DFT results

We ran HSE06-D3(BJ) on r2SCAN+rVV10 geometries on a parallel bilayer of BN midway between Ab Bc and Ab Ca stacking (under a vertical pressure of 2 GPa, sites lettered from the bottom, anions in capitals) (remark: not checked against measurements; sensitive to the layer spacing, which this method didn't relax) and found that its energy (enthalpy) relative to Ab Bc stacking is 6.21 meV per unit cell.